DFT results

Ge2SbGaTe5 (P3m1), -3% biaxial strain in the (0001) plane; rev-vdW-DF2; lattice constant a: 4.069 Å; lattice constant c: 17.24 Å; density: 6.548 g/cm³; mean distance to the nearest neighbour: 2.893 Å; shortest distance from Ge to its first shell of neighbours: 2.886 Å; longest distance from Ge to its first shell of neighbours: 2.987 Å
orthorhombic HfO4V (Pmn21, #31); MACE-MPA-0 (machine-learned potential); volume: 13.0 Å³ per atom
MoS2, sheet, +2.4% biaxial strain in its plane; PET-OMat-S (machine-learned potential); lowest optical phonon at the zone centre (negative if imaginary): 265.5 cm⁻¹
tetragonal C3V2W (I4/mmm, #139); MACE-MPA-0 (machine-learned potential); volume: 9.6 Å³ per atom
orthorhombic Hf2NbO8Zr (Pmm2, #25); PBEsol (remark: doubtful); density of states within about 0.4 eV of the Fermi level: 0.252 states/eV per atom
zinc-blende gallium(III) arsenide (F-43m, #216), -3% biaxial strain in the (001) plane; PBEsol; lowest optical phonon at the zone centre (negative if imaginary): 273.7 cm⁻¹
rhombohedral MgO2Zn (R-3m, #166); PBEsol; static dielectric constant: 16.2
rhombohedral As2MgPt (R3m, #160); PET-OMat-S (machine-learned potential); formation energy: -0.10 eV per atom
orthorhombic zirconium(IV) sulfide (Pca21, #29), +1.5% uniaxial strain along [100], other dimensions held; RPBE; mean electron effective mass: 0.78 electron masses
Sr2RuNbO6 (I4/m), -1.5% biaxial strain in the (001) plane; PBE; strain normal to the (001) plane: 1.132 %
monoclinic NiPdSi2 (P21/m, #11); PBE; mean distance from the Ni site to its 10 nearest neighbours: 2.554 Å
monoclinic As4Si2Sr3 (C2/c, #15); SevenNet-l3i5 (machine-learned potential); lowest optical phonon at the zone centre (negative if imaginary): 48.34 cm⁻¹
rhombohedral AsLiSe2 (R-3m, #166); PET-OMat-S (machine-learned potential); bulk modulus: 43 GPa
NTe2TiZr, 2D slab, -0.75% biaxial strain in its plane; PBE; density of states within about 0.2 eV of the Fermi level: 0.381 states/eV per atom; energy relative to the unstrained cell: 1.501 meV/atom; mean in-plane stress, positive in tension: -1.663 N/m
orthorhombic FeNi6Pt (Pmm2, #25); PET-OMat-S (machine-learned potential); bulk modulus: 190 GPa
monoclinic ReS8TaTi2 (P2/m, #10); r²SCAN; density of states within about 0.4 eV of the Fermi level: 0.464 states/eV per atom
hexagonal PbPt6Si2 (P-62m, #189); PBEsol; formation energy: -0.32 eV per atom
cubic HfLaNaNbO6 (F-43m, #216); PBE; formation energy: -2.94 eV per atom
ScFeBC (P4mm); PBEsol; net magnetic moment: 0.37 μB per atom
Rh (Fm-3m); PBEsol; bulk modulus: 291 GPa [observed: bulk modulus 270.5 GPa (fcc)]
tetragonal NaOTl (P4/nmm, #129); PBEsol; formation energy: -0.63 eV per atom
4H-zinc sulphide (P63mc, #186), +3% shear strain between [11-20] and [1-100]; HSE06@PBE; computed band gap: 3.38 eV [observed: unstrained ZnS (4H, P63mc): band gap 3.85 eV]
Al3Ag (Pm-3m); EAM (force field); volume: 16.7 Å³ per atom
monoclinic InN2Sc (Cm, #8), -3.6% uniaxial strain along [100]; HSE06; computed smallest direct gap: 2.182 eV